DFT results

compound, space group, functional, theoretical E_gap [eV]
Ca3Al2N4, Pnnm, hybrid DFT (HSE06), 2.9
Cs2MoBr5Cl, Fmm2, hybrid DFT (HSE06), 1.3
ScCrO2Br2, Pmm2, hybrid DFT (HSE06), 3.0
Pd6Pt2Sn, C2/m, hybrid DFT (HSE06), 0.0